Simulation summary

With PBE, we obtain for a sheet of TaVS5 in Pmm2 (1 layer) an electronic density of states near the Fermi level (within about 0.2 eV) of 0.253 states/eV per atom.
With PBE, we obtain for a (001) slab of TaSi$_{2}$ (thickness ~9 Å, Nb replacing the outermost Ta atoms) an electronic density of states near the Fermi level (within about 0.2 eV) of 0.801 states/eV per atom.
With PBEsol, we obtain for the orthorhombic VTiSi$_{2}$(100) surface in No. 71 (3.4 Å thick film) an electronic density of states near the Fermi level (within about 0.2 eV) of 0.960 states/eV per atom.
Calculations on orthorhombic Mo$_{2}$NbTi in No. 44 with r2SCAN+rVV10 yield an electronic density of states near the Fermi level (within about 0.2 eV) of 0.800 states/eV per atom and a ⟨v$_{F}$⟩ of 4.490 10⁵ m/s.